compound & system & theory & remark & adsorption energy before reaction (negative if bound) [eV] & energy of the product at the best site found, relative to the separated reactants [eV] \\
\hline
clean Si(001)-2x1 with its in-plane lattice constant changed by −3.0% & reaction Si2H6(g) → SiH3* + SiH3* (dissociative adsorption; the two halves go to facing atoms of two dimer rows) at whichever two nearby dimer atoms give the lowest path (bare Si and bare Si), 2.22 nm² surface cell & r2SCAN+rVV10 & not checked against measurements & -0.62 & -2.51 \\